DFT (r2SCAN) gives Au1 Bi2 La1 (P4/nmm) a density of 11.09 g/cm³ and a states at Fermi level of 0.33 per eV per atom.